{"compound": "ordered Rb0.2K0.8Cl", "space_group": "#12", "method": "r2SCAN+rVV10", "formation energy from the elements [eV atom⁻¹]": -2.28}
{"compound": "VTlBr3", "space_group": "#194", "method": "r2SCAN+U", "formation energy from the elements [eV atom⁻¹]": -1.11}
{"compound": "SmLiOSe", "space_group": "#129", "method": "DFT-PBE", "formation energy from the elements [eV atom⁻¹]": -2.36}
{"compound": "BiLuRa2O6", "space_group": "#225", "method": "DFT-r2SCAN", "formation energy from the elements [eV atom⁻¹]": -2.62}